First-principles data

H interstitial in 2:2:1 (In:Ga:Zn) amorphous In-Ga-Zn oxide, model 2 (168 atoms/cell) / HISS (remark: a learned potential made the glass; the activation energy is too high, to judge by measurements) / long-range migration barrier from the deepest site (charge +1): 1.84 eV
amorphous SiO2 with 4.1 OH per nm², band of the Si-O stretch of O bonded to Hf and Si (mixed with the motion of the slab's own bonds; Hf-O stretch of O bonded to Hf and Si; one mode per cell) at the reacting site after the step O-H* + HfCl4 → O-HfCl3* + HCl, 1.5 nm² cell / rev-vdW-DF2 (remark: not checked against measurements; one small patch, and a learned potential made the glass; the product may have lower forms) / infrared intensity (per cell, field normal to the surface): 280 km/mol
TiN [Fm-3m], in tension along [210], other stresses relaxed / r2SCAN (remark: not checked against measurements; approximate; only a few wavevectors were tested) / true stress at the first instability (by a soft phonon): 34.1 GPa / engineering tensile strain at the first instability: 10.7 %
elementary step SiCl3N(CH3)2* + * → SiCl2N(CH3)2* + Cl* on C54-TiSi2(111) with Si termination / RPBE//rev-vdW-DF2 (remark: the reactant is unbound in this method, so this means little) / activation barrier from the adsorbed reactant: 1.02 eV
the gas-phase dissociative ionization e⁻ + Zn(allyl)2 → Zn(allyl) + allyl⁺ + 2 e⁻ / B2GP-PLYP-D3(BJ)//ωB97X-D3(BJ) (remark: not checked against measurements) / thermochemical threshold energy at 0 K: 10.30 eV
amorphous InGaZnO4 with a low mass density of 4.75 g cm⁻³, In atom (bonded to 5 O; 3.41 Å from the defect) at interstitial H (charge +1; as a hydroxyl; nearest metals Ga at 2.5 Å, In at 2.8 Å, In at 2.9 Å, In at 3.0 Å and In at 3.0 Å) / LAK on r2SCAN geometries (remark: such values missed their lab check, which had only other elements; a learned potential made the glass; includes a lasting rearrangement of the glass) / quadrupole coupling C_Q of ¹¹⁵In: -176 MHz
Te-substituted 3C-SiC (F-43m) at a doping level of 3.0×10²¹ atoms/cm³ (6.25% of C lattice positions), periodically repeated neutral dopants, lattice constants fixed at the undoped r2SCAN values, no SOC / LAK on r2SCAN geometries (remark: the same calculation in HSE06 missed its lab check; the mass is rough, as the band is strongly mixed) / optical effective mass of the electrons: 0.453 m_e / unscreened plasma energy: 4.29 eV
W (110), bare, reaction HfCp(OMe)3 → C8H13HfO3* + H* (by C-H scission; HfCp(OMe)3 = (cyclopentadienyl)trimethoxohafnium) at a full inhibitor layer of butanethiol (bound by BuSH → C4H9* + S* + ½ H2; 2.7 per nm²), less one molecule per cell,, 1.48 nm² surface unit cell, gas-phase pressure of 10 Pa / transition-state theory on r2SCAN+rVV10 (remark: not checked against measurements; with estimated vibrations) / log10 of the prefactor of the reaction from the adsorbed state in s⁻¹ (250 °C): 7.1 / log10 of the rate constant of the reaction from the adsorbed state in s⁻¹ (250 °C): 10.5 / log10 of the reverse rate constant in s⁻¹ (250 °C): -1.0 / log10 of the reaction probability per collision (250 °C): 0.0
YAl3N4 [Cm, no. 8], molybdenum substitutional on aluminum, ordered-alloy cell, site 2a, N coordination number 4, mean distance to these N atoms 1.95 Å, with elemental reference states as the atomic chemical potentials / r2SCAN with HSE06 band edges (remark: not checked against measurements) / formation energy with Fermi level in mid gap: 2.55 eV / most stable charge with Fermi level in mid gap: 2 e
diamond cubic Si, interstitial oxygen atom paired with substitutional zinc, charge 0, atom: Si with 1 O at 1.73 Å and 3 Si at 2.33 to 2.48 Å, 1.7 Å from the defect / r2SCAN ΔSCF (remark: such values missed their lab check; one k-point can split like atoms by about 0.3 eV; the frozen core may make Si's shifts 10 to 20% too large) / core-level Si 2p binding-energy shift (relative to the perfect crystal): 1.23 eV / initial-state part of the Si 2p shift (relative to the perfect crystal): 1.08 eV / final-state (screening) part of the Si 2p shift (relative to the perfect crystal): 0.15 eV
clean anatase TiO2(101), etch step *Ti + *OH + HF(g) → *Ti-F + H2O(g) (HF turning OH into H2O; once the site has reacted with 1 HF), cell area 1.16 nm² / r2SCAN+rVV10 / zero-point correction to the activation barrier (from the adsorbed state): -0.03 eV / zero-point correction to the transition-state energy (relative to the separated reactants): 0.06 eV / zero-point correction to the adsorption energy before reaction: 0.08 eV / zero-point correction to the reaction energy (from the separated reactants to the separated products): 0.01 eV
amorphous Ga-Zn oxide (Ga:Zn = 5:1), O vacancy holding one H (charge 0; as H on metal; the missing O was bonded to 2 Ga and 1 Zn; nearest metals Ga at 1.9 Å, Ga at 2.0 Å, Zn at 2.3 Å, Ga at 3.2 Å and Ga at 3.3 Å) / HSE06 (remark: not checked against measurements; a learned potential made the glass; it may ionize in a larger cell) / energy relative to the mean of the two neighbouring charge states (positive if this form is never stable): 0.86 eV
isolated slab with 8 metal-atom layers built from bulk P42/nmc HfO2 in the (112) orientation, nitrogen incorporated at both surfaces, 1 × (2 N replacing 3 O) per side in each 36 Å² surface cell, axes of the 3.6 × 3.6 × 5.2 Å cell / HSE06 on r2SCAN+rVV10 geometries (remark: not checked against measurements; the film left that phase as it relaxed, and what it became depends on the search; the k-mesh can miss a band edge) / ionisation energy (face with the higher vacuum level): 6.06 eV / ionisation energy (face with the lower vacuum level): 6.03 eV / electron affinity (face with the higher vacuum level): 1.24 eV / electron affinity (face with the lower vacuum level): 1.21 eV / calculated band gap (counting any surface states): 4.82 eV
CH2CN(ads) → CHCN(ads) + H(ads) on the Cu(111) surface / harmonic transition-state theory on optB88-vdW//rev-vdW-DF2 (remark: the same calculation in rev-vdW-DF2 missed its lab check on barriers) / log10 of the forward rate constant in s⁻¹ (200 °C): -1.9 / log10 of the forward rate constant in s⁻¹ (300 °C): 0.7 / log10 of the forward rate constant in s⁻¹ (400 °C): 2.5 / log10 of the backward rate constant in s⁻¹ (300 °C, per site at unit coverages): 6.4
gas-phase reaction BMe(NMe2)2 → BMe(NMe2) + NMe2 / PBE0-D3(BJ) / B-N distance to the leaving ligand in the reactant: 1.430 Å / total Wiberg-Mayer bond order to the leaving ligand: 1.18 / relaxed force constant of the bond that breaks: 534 N/m / Bader charge on the leaving ligand in the reactant: -0.74 e / electronic dissociation energy to unrelaxed fragments: 476 kJ/mol
a-Al2O3 with an OH site density of 7.2 sites/nm², reaction O-[C3H9Si]* + MoO2Cl2 → O-MoO2Cl* + [C3H9Si]Cl at a full inhibitor layer of chlorotrimethylsilane (bound by SiMe3Cl + H* → SiC3H9* + HCl; 2.7 per nm²), less one molecule per cell,, supercell area of 1.11 nm² / HSE06-D3(BJ)//r2SCAN+rVV10 (remark: not checked against measurements; one patch of a glass that a learned potential made; the slab has a lower form) / transition-state energy (relative to the separated reactants): 0.09 eV / activation barrier (from the adsorbed state): 1.30 eV / reaction energy (from the separated reactants to the adsorbed products): -0.83 eV / reaction energy (from the separated reactants to the separated products): -0.23 eV